PBEsol+D3(BJ) run on Al4N2PAs (R3m, No. 160) finished: DOS within ~0.2 eV of EF = 0.092 states/eV per atom
SevenNet-l3i5 (machine-learned potential) run on SbSO3F (P21/m, No. 11) (remark: without LO-TO splitting) finished: highest-frequency Γ mode without LO–TO splitting = 946 cm⁻¹